Calculated properties

[r²SCAN molecular dynamics] rearranged form of amorphous InGaZnO4 with OH, recoil ejection of OH from the surface, 5.413 eV center-of-mass recoil of OH along the outward normal, with its O atom 1.33 Å below the highest atom and 1 O-Ga bond to the substrate, cell area 1.16 nm², T = 0 K, one trajectory (remark: a learned potential made the glass): highest force resisting detachment of OH from the surface = 2.91 eV/Å, vertical displacement of OH at maximum force = 0.71 Å, OH exit angle relative to the normal as it clears the surface = 35 deg, surface-parallel component of the OH translational energy at escape = 0.22 eV, kinetic energy of OH in its center-of-mass frame as it clears the surface = 0.00 eV, kinetic energy Ek of the slab as the OH comes free of the surface = 0.13 eV